DFT results

Crystal & Space group & System & Method & Calculated band gap [eV] \\
\hline
Co$_3$CuAl$_2$ & P4mm & (110) slab, t$_{film}$ = 5.9 Å & hybrid DFT (HSE06) & 0.0 \\
RhAl$_3$ & P6$_3$/mmc & - & HISS & 0.0 \\
Ga$_5$NPAs$_3$ & Imm2 & (010) slab, t$_{film}$ = 7.6 Å & hybrid DFT (HSE06) & 0.9 \\
SrPS4 & P-1 & (010) surface, 12.7 Å film & DFT-PBEsol & 2.2 \\